Simulation summary

The complex formed by aluminum-site carbon and aluminum-site zirconium in corundum (Al2O3) (charge -1, spin 1/2, about C1 symmetry, nucleus: O with 3 Al at 1.76 to 1.84 Å, 2.49 Å from the atom with the most spin) was studied in HSE06 (remark: this charge is never the stable one), where its isotropic ¹⁷O hyperfine coupling a equals -40.4 MHz, its axial ¹⁷O hyperfine coupling b (A∥ = a + 2b) equals -7.22 MHz, its quadrupole coupling eQVzz/h of ¹⁷O equals 2.61 MHz, its field-gradient asymmetry η equals 0.69, its net spin on the atom (in its Voronoi cell) equals 0.045 electrons and its net s spin on the atom (in its PAW sphere) equals 0.005 electrons.

Within DD-PBE0 on HSE06 geometries, the complex formed by oxygen-site nitrogen and hafnium-site zirconium in monoclinic HfO2 [P21/c, #14] (charge 0, spin 1/2, on the O site with 3 Hf at a mean 2.08 Å, about C1 symmetry, nucleus: O with 3 Hf at 2.14 to 2.26 Å and 1 Zr at 2.25 Å, 2.97 Å from the atom with the most spin) (remark: this charge is never the stable one) is found to have an isotropic ¹⁷O hyperfine coupling a of -4.71 MHz, an axial ¹⁷O hyperfine coupling b (A∥ = a + 2b) of -2.48 MHz, a quadrupole coupling eQVzz/h of ¹⁷O of -0.59 MHz and a net spin on the atom (in its Voronoi cell) of 0.015 electrons.

Within HSE06, the complex formed by zirconium-site calcium and an oxygen monovacancy in m-ZrO2 (charge -1, spin 1/2, on the O site with 3 Zr at a mean 2.09 Å, about C1 symmetry, nucleus: O with 4 Zr at 2.16 to 2.27 Å, 2.21 Å from the atom with the most spin) is found to have an isotropic ¹⁷O hyperfine coupling a of -5.80 MHz, an axial ¹⁷O hyperfine coupling b (A∥ = a + 2b) of -1.35 MHz, a quadrupole coupling eQVzz/h of ¹⁷O of -0.57 MHz, a field-gradient asymmetry η of 0.84, a net spin on the atom (in its Voronoi cell) of 0.009 electrons and a net s spin on the atom (in its PAW sphere) of 0.001 electrons.

Within HSE06, Ca on Ga's site next to Fe on Ga's site in beta-Ga2O3 [C2/m] (charge -1, spin 5/2, on the Ga site with 6 O at a mean 2.00 Å and the Ga site with 6 O at a mean 2.00 Å, about C1 symmetry, nucleus: O with 1 Ga at 1.80 Å, 1 Fe at 1.88 Å and 1 Ca at 2.21 Å, 1.88 Å from the atom with the most spin) is found to have an isotropic ¹⁷O hyperfine coupling a of -15.5 MHz, an axial ¹⁷O hyperfine coupling b (A∥ = a + 2b) of -1.95 MHz, a quadrupole coupling eQVzz/h of ¹⁷O of -4.42 MHz, a field-gradient asymmetry η of 0.27, a net spin on the atom (in its Voronoi cell) of 0.189 electrons and a net s spin on the atom (in its PAW sphere) of 0.010 electrons.

Within DD-PBE0 on HSE06 geometries, germanium-site osmium in argutite (GeO2) (charge 0, spin 1, about D2h symmetry, nucleus: O with 2 Ge at 1.86 to 1.89 Å and 1 Os at 1.97 Å, 1.97 Å from the atom with the most spin, mean of 4 alike) is found to have an isotropic ¹⁷O hyperfine coupling a of -2.99 MHz, an axial ¹⁷O hyperfine coupling b (A∥ = a + 2b) of -6.76 MHz, a quadrupole coupling eQVzz/h of ¹⁷O of 6.66 MHz and a net spin on the atom (in its Voronoi cell) of 0.079 electrons.

The complex formed by zirconium-site aluminum and oxygen-site nitrogen in ZrHfO4 [Pc, #7] (polar orthorhombic phase, Hf and Zr in alternate (001) planes, charge +3, spin 1/2, on the O site with 1 Hf and 2 Zr at a mean 2.11 Å, about C1 symmetry, nucleus: O with 1 Al at 1.90 Å, 1 Zr at 2.16 Å and 2 Hf at 2.22 to 2.27 Å, 2.59 Å from the atom with the most spin) was studied in HSE06, where its isotropic ¹⁷O hyperfine coupling a equals -0.66 MHz, its axial ¹⁷O hyperfine coupling b (A∥ = a + 2b) equals -2.11 MHz, its quadrupole coupling eQVzz/h of ¹⁷O equals -2.06 MHz, its field-gradient asymmetry η equals 0.46, its net spin on the atom (in its Voronoi cell) equals 0.011 electrons and its net p spin on the atom (in its PAW sphere) equals 0.008 electrons.